First-principles data

With PET-OMat-S (machine-learned potential), we obtain for tetragonal MgGa2Ge (space group P4/mmm) (remark: doubtful: it relaxed to a cell whose proportions differ from the given one's by over 8%) a stiffness matrix element C44 of 5.89 GPa, a ν_VRH of 0.414, a polycrystalline P-wave velocity of 3.703 km s⁻¹, a polycrystalline transverse sound velocity of 1.419 km s⁻¹ and an elastic Debye temperature θD of 179.5 K.
With GGA-PBEsol, we obtain for tetragonal CaLu2SbN (space group P4/mmm) a volume of 20.3 Å³ per atom.
Calculations on Cu2AlInSeSTe2 (space group P1) with GGA-PBEsol yield an average electron effective mass of 0.07 m_e.
With HISS, we obtain for MoPtAl2 (space group P4/mmm) (remark: doubtful: differences from other cells or methods may come from unequal k-meshes, smearings or other settings) a Hill shear modulus of 95.18 GPa, a polycrystalline Young's modulus (Hill) of 247.5 GPa, a stiffness matrix element C11 of 326.8 GPa, a stiffness matrix element C12 of 172.2 GPa, a stiffness matrix element C13 of 137.6 GPa and a stiffness matrix element C33 of 310.8 GPa.
With HSE, we obtain for orthorhombic Sr2HfTe4 (space group Pbam) a theoretical Eg^dir of 1.068 eV.
Calculations on Mg2TiSe4 (space group Fd-3m) (at 1.5 GPa) with GGA-PBEsol yield a lowest Γ-point phonon frequency excluding acoustic modes (imaginary reported as negative) of 57.43 cm-1.
With SCAN, we obtain for NiZnSi (space group P42/mmc) a theoretical bandgap energy of 0.00 eV.
With HSE, we obtain for rutile GeO2 ([001]–[110] shear strain: +2.25%) an average nearest-neighbor distance of 1.864 Å, a minimum first-shell distance around O of 1.856 Å and a largest O–ligand distance in the first coordination shell of 1.910 Å.
With HSEsol, we obtain for Ti6SiAs (space group Pm-3) a volume of 15.0 Å³ per atom.
With GGA-PBEsol, we obtain for tetragonal ordered Mg0.25Cd0.75Te (space group I-42m) a lowest Γ-point phonon frequency excluding acoustic modes (imaginary reported as negative) of 36.69 cm-1, a directionally averaged lattice thermal conductivity κL at 300 K of 4.332 W/m-K, a phonon thermal conductivity perpendicular to the c-axis at 300 K of 4.341 W/m-K, a lattice thermal conductivity in the c direction at 300 K of 4.313 W/m-K and an average lattice thermal conductivity of the isotopically pure crystal at 300 K of 4.395 W/m-K.
With DFT-LDA, we obtain for HfAuAl (space group F-43m) a formation energy of -0.59 eV/atom.
With PET-MAD-S 1.6+D3(BJ) (machine-learned potential), we obtain for rhombohedral AlRhF6 (space group R-3) a polycrystalline transverse sound velocity of 3.289 km s⁻¹ and an elastic Debye temperature θD of 485.5 K.
Calculations on Y2Ge (space group R-3m) with GGA-PBEsol yield a lowest Γ-point phonon frequency excluding acoustic modes (imaginary reported as negative) of 133.6 cm-1.
With SOGGA, we obtain for cubic Ba6ZrO8 (space group Fm-3m) (remark: doubtful: it includes the strain energy of another functional's geometry) a formation energy of -2.80 eV/atom.
Calculations on tetragonal AgZnAsO4 (space group I-4) with r²SCAN yield a formation energy of -1.22 eV/atom.
Calculations on WTiS2Se2 (space group R3m) with MACE-MPA-0 (machine-learned potential) (remark: doubtful: it includes the strain energy of another functional's geometry) yield a formation energy of -0.85 eV/atom.